| Compound | Case | Method | Remark | Result |
|---|---|---|---|---|
| amorphous In-Ga oxide (In:Ga = 1:5) | In atom (bonded to 5 O; 2.90 Å from the defect) at interstitial H (charge -1; as H on metal; nearest metals Ga at 1.6 Å, Ga at 2.1 Å, In at 2.9 Å, Ga at 3.0 Å and Ga at 3.0 Å) | HSE06 on r2SCAN geometries | such values missed their lab check, which had only other elements; a learned potential made the glass; usually not the lowest form at this charge | quadrupole coupling C_Q of ¹¹⁵In 361 MHz |
| F⁻ attack on a SiH₂(GeH₃)-GeH₃ cluster representing SiGe with Si–Ge bond rupture in aqueous medium | 6 further explicit waters, etchant at 1 mol/L, associative path | ωB97M-V/SMD//B3LYP-D4 | this method missed its lab check; the change with temperature is unreliable; ωB97M-V's barriers for Ge and SiGe are far above those from measured etch rates | Gibbs energy barrier at 80 °C (largest rise from the reactants or any minimum reached first) 82.2 kJ/mol; log10 of the Eyring rate per bond in s⁻¹ (80 °C, 1 mol/L of etchant) 0.7 |
| anatase (titania) | substitutional Cu impurity at the Ti site (Cu_Ti), net spin 2 μB at charge -1 and 1 μB at charge -2 | HISS | a lower electronic state was found; such barriers missed their lab check, and real ones can be far lower | Marcus capture barrier (electron capture at charge -1) 0.36 eV |
| Hf₀.₅Zr₀.₅O₂ (polar orthorhombic Pca2₁) doped with Ba on 3.12% of the cation sublattice and charge-balanced by vacancies on 1.56% of O sites | (111) film at 0% biaxial strain, one quasi-random Zr16Hf15BaO63 cell, uniform polarization reversal through the tetragonal structure | r²SCAN | the same calculation in r2SCAN+rVV10 missed its lab check; real films switch at far lower fields | intrinsic coercive field from the path's steepest slope (forward) 11.8 MV/cm; intrinsic coercive field from the path's steepest slope (backward) 5.5 MV/cm |
| Ge(111), with one H on each top Ge atom | etch step (*Ge)GeCl3 + Cl(g) → *Ge• + GeCl4(g) (Cl• breaking the last Ge-Ge back bond; once the site has reacted with 2 HCl), 1.25 nm² cell | RPBE//r2SCAN+rVV10 | not checked against measurements; its electronic state is in doubt | desorption energy of the gaseous product -0.28 eV |
| w-ZnO(0001) parallel-plate capacitor (IrAl(110) plates, shorted, V = 0) | 8 cation planes thick, CsCl-type IrAl strained to fit the film, abrupt single-domain model | RPBE on r2SCAN+rVV10 geometries | the same calculation in HSE06 missed its lab check; the electrode is strained by up to 6.5%; an electrode reconstructed; a band edge is near the Fermi level in r2SCAN+rVV10, so carriers may spill into the film | electron barrier (interface that the polarization points away from) -0.62 eV; electron barrier (interface that the polarization points toward) -0.28 eV; hole barrier (interface that the polarization points away from) 1.53 eV; hole barrier (interface that the polarization points toward) 1.19 eV |
| the gas-phase abstraction Rh(EtCp)(chd) + F → Rh(cyclo[C(CHCH3)CHCHCHCH])(chd) + HF | chd: 1,3-cyclohexadiene | ωB97M-V//ωB97X-D3(BJ) | this method missed its lab check on transition metals' reaction enthalpies | reaction enthalpy at 298 K -186.9 kJ/mol; Gibbs energy of reaction at 100 °C and 1 bar -199.8 kJ/mol; Gibbs energy of reaction at 200 °C and 1 bar -203.2 kJ/mol; Gibbs energy of reaction at 300 °C and 1 bar -206.7 kJ/mol; Gibbs energy of reaction at 400 °C and 1 bar -210.1 kJ/mol |
| an extra S atom in amorphous Ti35Al15N50 | mean over cells, no tunneling | RPBE + harmonic transition-state theory on rescaled r2SCAN geometries and vibrations | not checked against measurements; a site's energy may be too low, if the glass itself settled; the glass itself settled at a saddle, which makes this unsure; a most stable site has a host atom moved to another place, and a lower one may have been missed; an unconverged hop may be higher; the glass itself settled at a site, which makes this unsure; one hop may have a higher saddle; mostly host atoms move at a saddle, so the prefactor is poor; for H in metallic glasses such barriers are mostly above the measured ones; a learned potential made the glass; may be off by several orders of magnitude | log10 of the diffusivity in m²/s (25 °C) -77.0; log10 of the diffusivity in m²/s (100 °C) -62.9; log10 of the diffusivity in m²/s (400 °C) -37.9 |